Simulation summary

## V_SiH_4 complex near the SiO₂/Si(001) interface (model 2), d_int = 2.7 Å (in Si, from interface #1)
HSE results
remark: one site in one model; includes a wider rearrangement of the stack; not checked against measurements
passivation energy gain relative to 4 free H atoms (positive = bound), for charge 0 both with and without the added atoms: 10.82 eV
binding energy relative to 4 atomic H (positive if bound), EF = 0 at the Si VBM: 10.74 eV
binding energy relative to 4 free H atoms (positive if bound), Fermi level at mid-gap of Si: 10.82 eV
binding energy of 4 H atoms with respect to free atoms, positive for bound, Fermi level at the Si conduction-band edge: 10.33 eV

## Si vacancy with added 4 H near the interface of Si₂N₂O on Si(001), d_int = 3.5 Å (in Si, from interface #1)
HISS results
remark: one site in one model; a nearby site is lower; a lower state of another sort isn't counted; a broken-symmetry spin state; not checked against measurements
binding energy of 4 H atoms with respect to free atoms, positive for bound, Fermi level at the Si conduction-band edge: 12.96 eV

## a Si vacancy with added 4 H near the interface of SiO2 on the polar faces of 4H-SiC, 0.7 Å into the 4H-SiC from interface 1, the Si face, (0001), of 4H-SiC against SiO2
HISS results
remark: one site in one model; not checked against measurements
binding energy (positive if bound) relative to 4 free H atoms (Fermi level at the CBM of 4H-SiC): 13.48 eV